Simulation summary

At the DD-RSH-CAM level, Sn on Nb's site in B-Nb2O5 (C2/c) (remark: this method missed its lab check on levels) shows a zero phonon line (electron capture at charge 0) of 3.09 eV, a relaxation energy (electron capture at charge 0) of 1.68 eV, a mean phonon energy (electron capture at charge 0) of 50 meV, a lower bound on the Huang Rhys factor (electron capture at charge 0) of 33.7, a classical barrier to nonradiative capture (electron capture at charge 0) of 0.29 eV and an emission peak if radiative (electron capture at charge 0) of 1.41 eV.